Simulation summary

Formula  Case  Method  Remark  C_Q(⁶⁷Zn) [MHz]
amorphous InGaZnO4 of low density (5.53 g/cm³)  Zn atom (bonded to 4 O; 3.96 Å from the defect) at an O vacancy (charge +2; the missing O was bonded to 3 Ga and 1 Zn; nearest metals Ga at 2.1 Å, Zn at 2.3 Å, Ga at 2.4 Å, Ga at 2.4 Å and Ga at 3.1 Å)  LAK on r2SCAN geometries  such values missed their lab check; a learned potential made the glass  -26.8